We ran ωB97M-V/SMD//B3LYP-D4 on the first transition structure for aqueous OH⁻ scission of the Si-Si bond of the silicon cluster model Si(SiH₃)(OH)₂-SiH₃ (1 further explicit water, etchant at 1 mol/L, associative path; at this point: Si-O forms and 2 H transfers) and found that its Wiberg bond index of the Si–Si bond to the leaving group is 0.91, its partial charge on the central Si from IAO population analysis is 1.10 e, its IAO partial charge of the leaving silicon atom is 0.30 e and its Wiberg index of the developing Si···O bond is 0.10.
We ran r²SCAN on Cl on Te's site next to P on Te's site in zinc-blende CdTe in F-43m (charge 0, atom: P with 4 Cd at 2.47 to 2.53 Å, part of the defect) and found that its P Bader charge q (ground state) is -0.77 e.
We ran HSE on As on N's site next to Ca on Ga's site in wurtzite GaN in P63mc (charge +2, spin 1/2, about C1 symmetry, nucleus: Ga with 3 N at 1.90 to 1.94 Å and 1 As at 2.38 Å, 2.38 Å from the atom with the most spin) and found that its ⁶⁹Ga quadrupole coupling constant is 33.9 MHz, its ηQ is 0.32, its N↑ − N↓ in the atom's Voronoi cell is 0.043 electrons, its p contribution to the site's PAW-sphere spin magnetisation is 0.022 electrons and its d-orbital spin population in the atom's PAW sphere is 0.009 electrons.
We ran LAK on r²SCAN geometries on a Zn atom (bonded to 4 O; 3.38 Å from the defect) at an O vacancy holding one H (charge +1; as H on metal; the missing O was bonded to 1 In and 2 Ga; nearest metals Ga at 1.7 Å, Ga at 2.2 Å, In at 2.3 Å, In at 3.0 Å and Zn at 3.4 Å) in amorphous In-Ga-Zn oxide (In:Ga:Zn = 2:1:1) (remark: such values missed their lab check; a learned potential made the glass) and found that its QCC C_Q for Zn-67 is 23.0 MHz.